Calculated properties

Task: estimate the r2SCAN+rVV10 result for CuNi₂Sc₃ [P4/mmm, No. 123].
Answer: volume 15.9 Å³/atom